Calculations on Cu<sub>4</sub>Sr<sub>2</sub>GeP<sub>3</sub> in No. 115 with MS-B86bl yield a density of states within about 0.4 eV of the Fermi energy of 0.295 states/eV per atom.

Calculations on a nanosheet of RuS with r2SCAN+SOC yield a density of states within about 0.4 eV of the Fermi energy of 0.293 states/eV per atom.